DFT-HSE06 run on Se (elemental selenium) in P3121, no. 152 finished: calculated largest spacing between adjacent energy levels near the Fermi level = 1.141 eV, calculated HOMO-LUMO gap = 1.141 eV; vs observed: band gap = 1.8 eV (0 K)